Q: What does DFT (LDA) give for the (100) surface of orthorhombic SnPd2Ca (Pna2_1, no. 33) (7.5 Å film) (remark: doubtful: it includes the strain energy of another functional's geometry)?
A: The surface energy per unit area is 1.20 J/m^2.